crystal; case; theory; remark; minimum V–O interatomic distance in charge state +1 [Å]; displacement of V from the lattice site in charge state +1 [Å]; minimum V–O interatomic distance in charge state 0 [Å]; displacement of V from the lattice site in charge state 0 [Å]; minimum V–O interatomic distance in charge state -1 [Å]; displacement of V from the lattice site in charge state -1 [Å]
tetragonal BaTiO3; vanadium on the Ti site; HSE; the perfect host is probably unstable at 0 K; 1.69; 0.10; 1.69; 0.01; 1.91; 0.05